Calculated properties

Calculations on BaSrTiO4 (Pnma, orthorhombic) with an optimally tuned hybrid with spin-orbit coupling yield a calculated band gap of 3.96 eV.